Calculated properties

r2SCAN meta-GGA predicts that Br substituting for O in RuO2 (P42/mnm) (1 in 16) has a substitution energy of 4.01 eV.

DFT-LDA predicts that P substituting for N (next to 2 Ga and 2 In) in InGa3N4 (Pmm2) (1 in 16) (remark: doubtful: it includes the strain energy of another functional's geometry) has a substitution energy of 2.13 eV.

PET-OMAD-S+D3(BJ) (machine-learned potential) gives a Li-on-Ti substitution in tetragonal TiPbO3 (P4mm, No. 99) (site fraction 1/6) (remark: doubtful: it relaxed to a cell whose proportions differ from the given one's by over 8%) a substitution energy of 7.62 eV.

HSE06 hybrid DFT predicts that a Te-on-S substitution (site 2 of 3) in a sheet of Pt2HfS3Se3 (site fraction 1/9) (remark: doubtful: it includes the strain energy of another functional's geometry) has a substitution energy of -0.24 eV.

r2SCAN meta-GGA gives a Cd-on-Au substitution in ZnAuGe (F-43m, No. 216) (site fraction 1/8) (remark: doubtful) a substitution energy of 0.95 eV.

r2SCAN+D3(BJ) gives N substituting for O in La3SnO2 (I4/mmm) (1 in 10) a substitution energy of 2.73 eV.

r2SCAN+rVV10 gives an Ag-on-Ni substitution (next to 4 Co and 8 Ni) in CuNi6Co (P4/mmm, No. 123) (site fraction 1/24) a substitution energy of 1.48 eV.

DFT (PBEsol) gives a S-on-O substitution (site 1 of 3) in Al3Ga2O8 (C2/m, No. 12) (site fraction 1/16) a substitution energy of 4.40 eV.